{"formula": "Ga vacancy near the interface of a HfO2 layer on a GaAs(110) substrate", "case": "GaAs side of interface 2, 3.3 Å in, lower GaAs (110) face against HfO2, 4 As first neighbours", "xc": "DFT (r2SCAN)", "remark": "one site in one model; one charge is only metastable; a broken-symmetry spin state; the same calculation in HSE06 missed its lab check", "ε(0/-1) − E_VBM, GaAs [eV]": -0.13}
{"formula": "regular As-As bond with added 2 H near the interface of Al2O3 on As-terminated GaAs(001)", "case": "1.0 Å deep in GaAs, interface 1, top As-terminated GaAs(001)/Al2O3 interface", "xc": "TASK", "remark": "one site in one model; one charge is only metastable; the same calculation in HSE06 missed its lab check", "ε(+1/0) − E_VBM, GaAs [eV]": -0.66}